Computed values

HSE06 predicts that an oxygen monovacancy complexed with tantalum at the zirconium position in m-ZrO$_2$ has a net magnetic moment of the defect with charge +3 of 0 Bohr magnetons, a net magnetic moment of the defect with charge +2 of 1 Bohr magnetons, a net magnetic moment of the defect with charge +1 of 0 Bohr magnetons, a net magnetic moment of the defect with charge 0 of 1 Bohr magnetons, a net magnetic moment of the defect with charge -1 of 0 Bohr magnetons and a net magnetic moment of the defect with charge -3 of 0 Bohr magnetons.
r²SCAN+rVV10 gives Sr$_2$IrC (strontium iridium carbide) (space group No. 71) a N(E$_F$) including spin-orbit coupling of 0.54 per eV per atom.
r²SCAN with HSE06 band edges predicts that interstitial S in Ga4SnS7 (space group Pc) (remark: further charges may be stable) has an E$_{ZPL}$ (electron capture, initial charge +2) of 2.12 eV, a structural relaxation energy after a defect of charge +2 captures an electron of 0.71 eV, a mean phonon energy E$_{ph}$ for capture of an electron by the +2 charge state of 27 meV, a lower bound on the electron–phonon coupling strength (Huang–Rhys S) for electron capture at defect charge +2 of 26.5, a classical electron capture barrier ΔE$_b$ (initial charge +2) of 0.69 eV and a vertical emission energy for radiative electron capture by the +2 state of 1.40 eV.
r²SCAN+rVV10 with HSE06 band edges gives fluorine at the tellurium position in Sr$_2$YAlTe$_5$ (strontium yttrium aluminum telluride) (space group No. 36) (Wyck. 4a, frac. coords. 0 0.5 0.42, most defect-favoring growth limit) (remark: further charges may be stable) a defect formation energy at mid-gap of 0.93 eV.
r²SCAN with HSE06 band edges gives a nitrogen monovacancy in alpha-NaFeO2-type SrHfN$_2$ (in the growth environment that most promotes this defect) (remark: further charges may be stable) a defect formation energy at mid-gap of -0.79 eV.
r²SCAN with HSE06 band edges predicts that C on O's site in ZnGaON (space group Pca21) (in equilibrium with the phases into which the crystal would decompose) has an E$_{form}$ at the VBM (q = +2) of 3.12 eV, an E$_{form}$ at the VBM (q = +1) of 3.28 eV, an E$_{form}$ at the VBM (q = 0) of 4.25 eV, an E$_{form}$ at the VBM (q = -1) of 6.01 eV and an E$_{form}$ at the VBM (q = -2) of 8.61 eV.
HSE06 on a learned potential's paths gives strontium interstitial migration in SrBi$_2$O$_6$ (strontium bismuth oxide) (space group No. 162) (ion charge: 2, path: the easiest) a migration energy of 0.97 eV.
r²SCAN predicts that a hydrogen interstitial defect complexed with a phosphorus monovacancy in GaP (gallium phosphide) (remark: v_P–H_i(-2) can rearrange into a lower defect; v_P–H_i can rearrange into a lower defect; v_P can rearrange into a lower defect) has a binding energy E$_b$ for V$_{\mathrm{P}}^{-1}$ + H$_{\mathrm{i}}^{-1}$ → (V$_{\mathrm{P}}$–H$_{\mathrm{i}}$)$^{-2}$ (isolated defects minus complex) of 1.37 eV.